Simulation summary

FeIrPt6 (I4/mmm)
functional: PBEsol+DMFT
largest long-lived d-shell local moment in the paramagnetic state: 2.823 μ_B
largest instantaneous d-shell moment m$_{inst}$: 2.996 μ_B

CaMn2O5 (Pmmn)
functional: PBEsol+DMFT
remark: not the ground state
largest long-lived d-shell local moment in the paramagnetic state: 2.880 μ_B
largest instantaneous d-shell moment m$_{inst}$: 3.094 μ_B

CrNa$_3$H$_6$ (C2/m), -1.5% (001) biaxial strain
functional: PBEsol+DMFT
largest long-lived d-shell local moment in the paramagnetic state: 3.282 μ_B
largest instantaneous d-shell moment m$_{inst}$: 3.458 μ_B

Ti2CoNiSi2 (R3m), +1% biaxial strain in the (0001) plane
functional: PBEsol+DMFT
largest long-lived d-shell local moment in the paramagnetic state: 0.122 μ_B
largest instantaneous d-shell moment m$_{inst}$: 1.622 μ_B
quasiparticle mass enhancement: 1.141